gaseous Pt(vtms)(CO)2, name: dicarbonyl(vinyltrimethylsilane)platinum; ωB97M-V//ωB97X-D3(BJ); C 2p weight in the excess-electron MO of the relaxed anion: 57 %; O 2p weight in the excess-electron MO of the relaxed anion: 18 %; Pt 5d weight in the excess-electron MO of the relaxed anion: 5 %; proportion of the additional electron's orbital in the relaxed negative ion not described by the free atoms' occupied shells: 15 %; √⟨r²⟩ of the excess-electron orbital at the anion's equilibrium structure: 2.4 Å